{"compound": "In4P2AsSb", "space_group": "R3m", "method": "GFN1-xTB (tight binding)", "cell volume per atom [A^3/atom]": 28.6}
{"compound": "zincblende Si0.5Ge0.5", "method": "MACE-MPA-0 (machine-learned potential)", "cell volume per atom [A^3/atom]": 21.7}